{"compound": "trigonal Sn3As2S6", "space_group": "P-3, no. 147", "system": "(10-11) surface, 4.4 Å film", "method": "DFT-HSE06", "surface energy [J/m²]": 0.13}
{"compound": "HfFeB4", "space_group": "Cmmm", "system": "(110) surface, 11.1 Å film", "method": "DFT-r2SCAN", "mean distance to the nearest neighbour [Å]": 1.894, "distance between the film's outermost nuclei [Å]": 9.827, "shortest distance between two atoms [Å]": 1.683}
{"compound": "hexagonal Y2Fe3Si", "space_group": "P63/mmc, no. 194", "system": "(10-10) surface, 4.4 Å film", "method": "DFT-HSE06", "remark": "doubtful: the result may have an error that comes from the set-up or the analysis", "largest spin moment on one atom [μB]": 2.782}
{"compound": "rhombohedral Cr2Ti3Hf2N7", "space_group": "R3m, no. 160", "method": "DFT-r2SCAN", "density of states within about 0.4 eV of the Fermi level [states/eV per atom]": 0.301, "spin polarisation near the Fermi level [%]": -22.49, "largest spin moment on one atom [μB]": 2.531}
{"compound": "orthorhombic TiCuB", "space_group": "Cmcm, no. 63", "system": "(001) surface, 7.5 Å film", "method": "DFT (LDA)", "remark": "doubtful: it includes the strain energy of another functional's geometry", "surface energy [J/m²]": 3.24}
{"compound": "monoclinic Sc2RhGeSi", "space_group": "C2/m, no. 12", "method": "DFT-HSE06", "density of states within about 0.4 eV of the Fermi level [states/eV per atom]": 0.403}
{"compound": "orthorhombic Ta2CN", "space_group": "Cmc21, no. 36", "system": "(110) surface, 12.4 Å film", "method": "PET-OMAD-S (machine-learned potential)", "surface energy [J/m²]": 2.89}
{"compound": "LiNbO3-type MgTiO3", "space_group": "R3c, no. 161", "experimental value": "MgTiO3 (geikielite (hexagonal), R-3): refractive index 2.19 (mean index)", "method": "DFT-PBEsol", "onset of strong absorption (10 per μm) [eV]": 3.617, "reflectance at 589 nm [%]": 17.04, "refractive index at 589 nm": 2.406, "extinction coefficient at 589 nm": 0.000, "refractive index at 193 nm": 2.314, "extinction coefficient at 193 nm": 0.962}
{"compound": "Y2NiIn", "space_group": "P4/mmm", "system": "(110) surface, 4.8 Å film", "method": "DFT (LDA)", "remark": "doubtful: it includes the strain energy of another functional's geometry", "surface energy [J/m²]": 1.05}
{"compound": "tetragonal Ni6SiS2", "space_group": "I4mm, no. 107", "system": "(100) surface, 5.2 Å film", "method": "SG4", "density of states within about 0.2 eV of the Fermi level [states/eV per atom]": 0.887}
{"compound": "hexagonal Ta4ZnGaC2", "space_group": "P-6m2, no. 187", "system": "(11-20) surface, 4.6 Å film", "method": "DFT-PBEsol", "work function [eV]": 3.84}
{"compound": "tetragonal BePbSb2", "space_group": "I-42d, no. 122", "method": "PET-OMAD-S (machine-learned potential)", "bulk modulus [GPa]": 46}